Calculated properties

CsRbAuP [P2_1/m], Ba_Rb center, sublattice concentration 1/8 / r2SCAN / lattice constant a 6.309 Å / lattice constant b 6.452 Å / lattice constant c 6.843 Å / mean distance from the doped site to its 15 nearest neighbours 3.889 Å / change in volume per atom -1.559 %